Computed values

At the transition-state theory on optB88-vdW//r²SCAN+rVV10 level, the reaction Ru(chd)(CO)2* + H2 → RuH(CO)2(chd·H)* (and then RuC8H10O2 leaves to the gas) on amorphous Al2O3 surface with 7.2 OH per nm², after dissociative adsorption Ru(chd)(CO)3 → Ru(chd)(CO)2* + CO (1.11 nm² cell, gas at 10 Pa) (remark: not checked against measurements; one patch of a glass that a learned potential made; the saddle covers only part of the step; the saddle may be that of another motion; the slab has a lower form; with estimated vibrations) shows a log10(k/s⁻¹) from the adsorbed state at 250 °C of 4.7. According to optB88-vdW//r²SCAN+rVV10, the reaction Mo(C6H6)2 → C12H11Mo* + H* (by C-H scission) at a full inhibitor layer of acetylacetone (enol) (bound by Hacac → C5H7O2* + ½ H2; 2.7 per nm²) on pristine W(110) (1.48 nm² cell) (remark: not checked against measurements; an unconfirmed saddle; the top may be a constrained point on the way into the layer) has an activation energy from the adsorbed state of 3.38 eV. According to transition-state theory on HSE06-D3(BJ)//r²SCAN+rVV10, Co(CO)3(NO) adsorbed on a full inhibitor layer of (dimethylamino)trimethylsilane (bound by SiMe3(NMe2) + H* → SiC3H9* + C2H7N; 0.7 per nm²) on methylated amorphous SiO2 (a model of SiOCH), with 2.8 Si-CH3 and 1.4 OH per nm² (1.45 nm² cell) (remark: not checked against measurements; its electronic state is in doubt; one patch of a glass that a learned potential made; the slab may have a lower form; with estimated vibrations) has an activation energy of non-dissociative desorption at 250 °C (Arrhenius) of 0.46 eV, a common logarithm of k_des in s⁻¹ for the molecularly adsorbed species leaving intact at 150 °C of 11.2, a common logarithm of k_des in s⁻¹ for the molecularly adsorbed species leaving intact at 250 °C of 12.3 and a common logarithm of k_des in s⁻¹ for the molecularly adsorbed species leaving intact at 350 °C of 13.0. At the transition-state theory on r²SCAN+rVV10 level, the reaction Mo(CO)6 → Mo(CO)5* + CO* at a full inhibitor layer of ethanethiol (bound by EtSH → C2H5S* + ½ H2; 5.9 per nm²), less one molecule per cell, on pristine Mo(110) (1.54 nm² cell, gas at 10 Pa) (remark: not checked against measurements; from a constrained structure, not a true saddle; the inhibitors move aside, over an unknown barrier; the top may be a constrained point on the way into the layer; with estimated vibrations) shows a log10 of the first-order pre-exponential factor for reaction of the adsorbed species in s⁻¹ at 250 °C of 9.4 and a log10(k/s⁻¹) from the adsorbed state at 250 °C of -3.0. According to transition-state theory on rev-vdW-DF2//r²SCAN+rVV10, HfCl4 adsorbed on a full inhibitor layer of pivalic acid (bound by tBuCOOH + OH* → C5H9O2* + H2O; 3.3 per nm²) on OH-terminated amorphous HfO2 (6.7 OH nm⁻²) (1.19 nm² cell, gas at 10 Pa) (remark: not checked against measurements; it binds more strongly between the inhibitors; one patch of a glass that a learned potential made; rates may be too high at low temperature; with estimated vibrations) has a log10 of the equilibrium fractional coverage of the molecular (non-dissociated) precursor state at 250 °C, ignoring its reactions of -10.0. At the transition-state theory on optB88-vdW//r²SCAN+rVV10 level, the reaction MoCl5 → MoCl4* + Cl* at a full inhibitor layer of imidazole (bound by imidazole → C3H3N2* + ½ H2; 3.9 per nm²) on clean TiN(100) surface (1.78 nm² cell, gas at 10 Pa) (remark: not checked against measurements; from a constrained structure, not a true saddle; other bonds change too; the product can fall back, so it assumes a further step that takes 1 s; with estimated vibrations) shows a log10(net TOF / s⁻¹) at 250 °C, without competing reactions of 4.0, a log10(net TOF / s⁻¹) at 400 °C, without competing reactions of 0.1 and a log10(net TOF / s⁻¹) at 550 °C, without competing reactions of -2.6. At the r²SCAN+rVV10 level, HfCl4 adsorbed on a full inhibitor layer of bis(dimethylamino)dimethylsilane (bound by SiMe2(NMe2)2 + H* → SiC4H12N* + C2H7N; 2.0 per nm²) on model native oxide of Mo: a-MoO3, 4.1 OH nm⁻² (1.46 nm² cell) (remark: not checked against measurements; one patch of a glass that a learned potential made) shows an adsorption energy for molecular (undissociated) adsorption, negative if favourable of -1.15 eV. According to rev-vdW-DF2//r²SCAN+rVV10, the reaction O-[C3H9Si]* + MoO2Cl2 → O-MoOCl2(O[C3H9Si])* at a full inhibitor layer of (dimethylamino)trimethylsilane (bound by SiMe3(NMe2) + H* → SiC3H9* + C2H7N; 2.8 per nm²) on wurtzite ZnO(0001) surface hydroxylated with 5.6 OH/nm² at bridging sites (1.44 nm² cell) (remark: not checked against measurements; other bonds change too; the polar slab has an unscreened field; the top may be a constrained point on the way into the layer) has an energy of the transition state with respect to the separated reactants of 1.05 eV. At the r²SCAN+rVV10 level, H2 adsorbed on a full inhibitor layer of acetylacetone (enol) (bound by Hacac → C5H7O2* + H*; 2.6 per nm²) on clean C54-TiSi2(001) (1.57 nm² cell) (remark: the slab has a lower form) shows a shift in the slab cell's dipole moment caused by adsorption (positive end towards vacuum counted as positive) of -0.01 e Å, a Δφ on adsorption of 0.01 eV, a shift in the adsorption energy due to zero-point vibrations of 0.03 eV and a harmonic adsorption entropy at 250 °C and 1 bar of -55 J/(mol K). At the transition-state theory on optB88-vdW//r²SCAN+rVV10 level, the reaction [C6H6N]* + MoO2Cl2 → Cl* + [C6H6N]MoO2Cl at a full inhibitor layer of aniline (bound by aniline + OH* → C6H6N* + H2O; 3.6 per nm²), less one molecule per cell, on (0001) surface of wurtzite CoO bearing 5.7 bridging OH groups per square nanometre, representing cobalt native oxide (1.40 nm² cell, gas at 10 Pa) (remark: not checked against measurements; other bonds change too; this method nearly closes the oxide's gap; with estimated vibrations) shows an Arrhenius desorption energy E_des of the gaseous product, T = 400 °C of 1.82 eV and a log10 of the desorption rate constant of the gaseous product in s⁻¹ at 400 °C of 5.1. According to rev-vdW-DF2//r²SCAN+rVV10, the reaction Ru(PhEt)(Et-chd) → C16H21Ru* + H* (by C-H scission; Ru(PhEt)(Et-chd) = (1-ethyl-1,4-cyclohexadiene)(ethylbenzene)ruthenium) on pristine Cu(111) (1.48 nm² cell) (remark: not checked against measurements) has a reaction energy with the products still adsorbed, referenced to the separated reactants of -0.18 eV. According to rev-vdW-DF2//r²SCAN+rVV10, the reaction Ru(EtCp)2 → C14H17Ru* + H* (by C-H scission; Ru(EtCp)2 = bis(ethylcyclopentadienyl)ruthenium) at a full inhibitor layer of p-toluidine (bound by toluidine → C7H8N* + ½ H2; 1.9 per nm²), less one molecule per cell, on pristine Ru(0001) (1.57 nm² cell) (remark: not checked against measurements) has a reaction energy with the products still adsorbed, referenced to the separated reactants of -1.74 eV. According to transition-state theory on r²SCAN+rVV10, the reaction Ru(tmm)(CO)3 → C7H5O3Ru* + H* (by C-H scission; Ru(tmm)(CO)3 = tricarbonyl(trimethylenemethane)ruthenium) at a full inhibitor layer of (dimethylamino)trimethylsilane (bound by SiMe3(NMe2) → SiC5H14N* + ½ H2; 2.0 per nm²), less one molecule per cell, on bare Rh(111) (0.99 nm² cell, gas at 10 Pa) (remark: not checked against measurements; crowded by its periodic images; r2SCAN+rVV10's magnetism here may be an artefact; with estimated vibrations) has an Arrhenius activation energy referenced to the adsorbed state at 250 °C of 0.56 eV, a log10 of the first-order pre-exponential factor for reaction of the adsorbed species in s⁻¹ at 250 °C of 13.1 and a log10(k/s⁻¹) from the adsorbed state at 250 °C of 7.7. According to rev-vdW-DF2//r²SCAN+rVV10, the reaction Si-H* + Hf(MeCp)2Me(OMe) → Si-Hf(MeCp)2(OMe)* + CH4 (Hf(MeCp)2Me(OMe) = methoxo(methyl)bis(methylcyclopentadienyl)hafnium) on Si(100)-2×1 fully covered by H–Si–Si–NH2 dimers with the same orientation along the row (1.18 nm² cell) (remark: not checked against measurements) has an E(separated products) − E(separated reactants) of -0.65 eV and an E(separated products) − E(separated reactants), with the surface annealed of -0.85 eV. At the transition-state theory on optB88-vdW//r²SCAN+rVV10 level, the reaction [C7H5O2]* + Hf(NMe2)4 → NMe2* + [C7H5O2]Hf(NMe2)3 (Hf(NMe2)4 = tetrakis(dimethylamido)hafnium) at a full inhibitor layer of benzoic acid (bound by PhCOOH + NH2* → C7H5O2* + NH3; 4.3 per nm²) on a-Si3N4 slab terminated by NH2 (4.3 nm⁻²) and NH (4.3 nm⁻²) (1.16 nm² cell, gas at 10 Pa) (remark: not checked against measurements; from a constrained structure, not a true saddle; its edge-sharing tetrahedra may be unusually reactive; one patch of a glass that a learned potential made; the final products' energy is unknown; the slab has a lower form; with estimated vibrations) shows a log10(net TOF / s⁻¹) at 150 °C, without competing reactions of -114.9, a log10(net TOF / s⁻¹) at 250 °C, without competing reactions of -94.2 and a log10(net TOF / s⁻¹) at 350 °C, without competing reactions of -80.1. At the transition-state theory on r²SCAN+rVV10 level, the reaction N-H* + Ru(EtCp)2 → N-Ru(EtCp)* + EtCpH (Ru(EtCp)2 = bis(ethylcyclopentadienyl)ruthenium) at a full inhibitor layer of (dimethylamino)trimethylsilane (bound by SiMe3(NMe2) + H* → SiC3H9* + C2H7N; 2.5 per nm²), less one molecule per cell, on amorphous Si2N2O surface model with NH2, OH and NH groups at respective areal densities of 1.7, 3.4 and 3.4 nm⁻² (1.18 nm² cell, gas at 10 Pa) (remark: not checked against measurements; its edge-sharing tetrahedra may be unusually reactive; one patch of a glass that a learned potential made; the slab has a lower form; with estimated vibrations) shows a log10 of the first-order pre-exponential factor for reaction of the adsorbed species in s⁻¹ at 250 °C of 12.8 and a log10(k/s⁻¹) from the adsorbed state at 250 °C of -13.4.